| compound | symmetry | functional | result |
|---|---|---|---|
| Cd3Te2S(11-20) surface | P3m1 | r2SCAN meta-GGA | IP 5.6 eV |
| WC-type molybdenum monocarbide | - | r2SCAN+rVV10 | shear elastic modulus 258 GPa; Young modulus 628 GPa |
| CsAgCl4 | C2/c | AMSET without the carriers' screening of phonons (r2SCAN's bands fitted to HSE06's, with spin-orbit coupling) | relative contribution of polar optical phonons to electron scattering in the pure crystal at 900 K 96 %; n-type power factor anisotropy at 900 K (AMSET, best-axis peak over worst-axis value at the same doping) 5.7; peak n-type thermoelectric power factor S²σ at 900 K along the most favorable axis, from AMSET 1.5 μW/(cm K²); electrical conductivity at an electron concentration of 10¹⁹ cm⁻³ and 900 K (AMSET) 0.00 S/cm; electron mobility at n = 10¹⁹ cm⁻³ and 900 K (AMSET) 0.0 cm²/Vs |
| Cu3Mo2O8(OH)2 | P-1 | r2SCAN+U | highest Γ-point phonon frequency without LO–TO splitting 3622 cm⁻¹; IR intensity ratio I_max/ΣI 26 %; integrated molar absorption coefficient of the strongest IR line 2860 km/mol per formula unit; ΣI_IR/V (all modes) 52.57 km/mol per Å³; wavenumber of the most intense infrared absorption band 784 cm⁻¹ |